DFT results

compound  symmetry  system  method  remark  result
LaAgOS  P3m1  +3.6% uniaxial strain along [1-100]  PET-OMAD-S (machine-learned potential)  -  elastic strain energy 3.661 meV/atom; uniaxial stress σ (positive in tension) 1.081 GPa
PtNiGeSi  Pmn2$_{1}$  +2.25% biaxial strain in the (100) plane  r2SCAN meta-GGA  doubtful: it includes the strain energy of another functional's geometry  elastic strain energy 5.093 meV/atom
FeCo$_{2}$NiB$_{4}$  Pm  +1% uniaxial strain along [010]  DFT (PBEsol)  -  elastic strain energy 0.610 meV/atom; uniaxial stress σ (positive in tension) 3.329 GPa
HfZrTi$_{2}$S$_{8}$  P3m1  +3% biaxial strain in the (0001) plane  optB88-vdW  -  elastic strain energy 18.36 meV/atom; mean in-plane stress σ$_{∥}$ (positive = tensile) 4.452 GPa